Simulation summary

Q: What does r²SCAN give for a (221)-oriented Hf₃ScO surface (Pm3̄m)?
A: The work function Φ is 3.67 eV.

Task: estimate the r²SCAN result for Heusler Ru2NbGa (Fm-3m).
Answer: bulk modulus B 252 GPa